Crystal, Symmetry, Case, Method, Spacing of the Mo-Mo neighbours stretched most by the load at 0% strain in tension [Å], Spacing of the Mo-Mo neighbours stretched most by the load at 1% strain in tension [Å], Spacing of the Mo-Mo neighbours stretched most by the load at 2.5% strain in tension [Å], Spacing of the Mo-Mo neighbours stretched most by the load at 5% strain in tension [Å], Spacing of the Mo-Mo neighbours stretched most by the load at 7.5% strain in tension [Å], Spacing of the Mo-Mo neighbours stretched most by the load at 10% strain in tension [Å]
Mo, Im3̄m, "ordered W-for-Mo substitution (1 per 16 Mo sites), neutral Mo15W cell of symmetry Pm-3m, in tension along [100], other stresses relaxed", DFT (r2SCAN), 3.150, 3.182, 3.229, 3.310, 3.391, 3.473